Calculated properties

## β-Si3N4(0001) with 6.0 NH2 and 6.0 NH per nm², band of the antisymmetric deformation of CH3 bonded to N (mixed with the antisymmetric deformation of CH3 bonded to C; 4 modes per cell) at the reacting site after the step N-H* + Mo(NtBu)2(NMe2)2 → N-Mo(NtBu)2(NMe2)* + HNMe2, 1.5 nm² cell
r²SCAN+rVV10 results
remark: such values missed their lab check in r2SCAN+rVV10; the product may have lower forms
harmonic vibrational frequency of the band's lowest mode: 1453 cm⁻¹
highest harmonic frequency in the band: 1490 cm⁻¹
vibrational wavenumber (harmonic, probing field normal to the surface): 1476 cm⁻¹
harmonic IR band position for light polarized parallel to the surface: 1467 cm⁻¹

## clean germanium (100) surface with p(2×2) dimer buckling, band of the C-H stretch of CH3 bonded to N (the highest in wavenumber of 3 such; 3 modes per cell) at the reacting site after the step Hf(NMe2)4 → Hf(NMe2)3* + NMe2*, lateral cell size 1.3 nm²
r²SCAN+rVV10 results
remark: the product may have lower forms
harmonic vibrational frequency of the band's lowest mode: 2968 cm⁻¹
highest harmonic frequency in the band: 2978 cm⁻¹

## α-cristobalite SiO2(101) surface with 4.9 single silanol groups per nm², band of the antisymmetric C-H stretch of CH3 bonded to Si (6 modes per cell) at the reacting site before the step O-SiMe3* + MgCp2 → O-Mg(C5H5)* + Si(C5H5)Me3 (earlier: SiMe3(NMe2) binds at O-H and loses NMe2 as HNMe2), lateral cell size 1.6 nm²
r²SCAN+rVV10 results
remark: such values missed their lab check in r2SCAN+rVV10
harmonic vibrational frequency of the band's lowest mode: 3089 cm⁻¹
highest harmonic frequency in the band: 3098 cm⁻¹
vibrational wavenumber (harmonic, probing field normal to the surface): 3097 cm⁻¹
harmonic IR band position for light polarized parallel to the surface: 3091 cm⁻¹

## bare Ru(0001), band of the bend of SiH bonded to three Ru (mixed with the antisymmetric stretch of H bonded to Ru and Si; the lower in wavenumber of 2 such; 2 modes per cell) at the reacting site before the step SiH3* → SiH2* + H* (earlier: SiH4 dissociates at its bond to H), 1.0 nm² cell
r²SCAN+rVV10 results
remark: such values missed their lab check in r2SCAN+rVV10; other bonds also changed, which the equation doesn't show
harmonic vibrational frequency of the band's lowest mode: 513 cm⁻¹
highest harmonic frequency in the band: 542 cm⁻¹

## Si(100)-(2×1):H with one H bonded to each Si of every dimer, band of the Hf-N stretch of N bonded to two C and Hf (mixed with the rock of CH3 bonded to N; symmetric N-C stretch of CH3 bonded to N; 2 modes per cell) at the reacting site after the step Si-H* + HfCp(NMe2)3 → Si-Hf(C5H5)(NMe2)2* + HNMe2, lateral cell size 1.2 nm²
r²SCAN+rVV10 results
remark: the product may have lower forms
harmonic vibrational frequency of the band's lowest mode: 538 cm⁻¹
highest harmonic frequency in the band: 545 cm⁻¹